DFT results

K$_{2}$Na(BF$_{4}$)$_{3}$ (#19) / r²SCAN+rVV10 / E$_{f}$ -3.22 eV/atom